SnCl4 on an otherwise clean W(110) surface, coverage 0.88 per nm², reacted: split into Sn (on W) and 4 × Cl (on W), 4 Sn-Cl bonds opened / vdW-DF2 / d_min(Sn_ads-W_surf): 2.83 Å